Computed values

Compound, Space group, Case, Functional, Remark, Result
decomposition of surface-bound CH₃CH₂OH to surface-bound CH₃CH₂O and H on Ru(0001) with 11.8 coadsorbed F atoms per nm², -, cell cross-section 1.02 nm^2, optB88-vdW//rev-vdW-DF2, not checked against measurements, reaction energy with each species adsorbed separately 1.09 eV
reaction Zr(N(CH3)2)3(Cp)* → Zr(N(CH3)2)3* + (Cp)* on Al-terminated D023-ZrAl3(110), -, -, r2SCAN+rVV10//rev-vdW-DF2, this method puts whole depositions too far uphill, reaction energy with each species adsorbed separately -0.68 eV
NbC, Fm-3m, interstitial Rh, RPBE on r2SCAN geometries, not checked against measurements; the ideal crystal is unstable in this method, "dissolution energy of Rh, referenced to bulk Rh 6.75 eV"
theta-Al2O3, C2/m, "F on O's site next to interstitial H, charge +1, spin 1/2, on the O site with 3 Al at a mean 1.83 Å, about C1 symmetry, nucleus: F with 3 Al at 1.86 to 2.13 Å, part of the defect, 2.19 Å from the atom with the most spin", hybrid DFT (HSE06), this charge is never the stable one; in a test radical the isotropic part was over 25% off the all-electron value, isotropic part of the fluorine-19 hyperfine coupling 354 MHz; anisotropic ¹⁹F hyperfine constant b (A∥ = a + 2b) 46.7 MHz